At the r²SCAN level, monoclinic Sr₂Fe₂Si₂C (C2/m, monoclinic) shows a largest spin magnetic moment in an atom-centered sphere of 1.26 Bohr magnetons.

At the r²SCAN level, K4ReO4 (C2/m) shows a largest spin magnetic moment in an atom-centered sphere of 0.38 Bohr magnetons.

According to r²SCAN, Ta2Nb5Co6 (R-3m) has a largest spin magnetic moment in an atom-centered sphere of 1.10 Bohr magnetons.

According to r2SCAN+U+rVV10, Ti6CBr12 (P-1) has a largest spin magnetic moment in an atom-centered sphere of 0.97 Bohr magnetons.